We ran transition-state theory with Eckart tunneling on CCSD(T)//ωB97X-D3(BJ) on the gas-phase silylation reaction GaF3 + SiH4 → Ga(SiH3)F2 + HF (remark: not checked against measurements; its basis overbinds saddles with such heavy atoms, so the barrier is probably too low) and found that its decadic logarithm of the reaction rate constant in cm³ per molecule per second at 100 °C in the high-pressure limit is -29.0, its decadic logarithm of the reaction rate constant in cm³ per molecule per second at 200 °C in the high-pressure limit is -25.5, its decadic logarithm of the reaction rate constant in cm³ per molecule per second at 300 °C in the high-pressure limit is -23.1 and its decadic logarithm of the reaction rate constant in cm³ per molecule per second at 400 °C in the high-pressure limit is -21.4.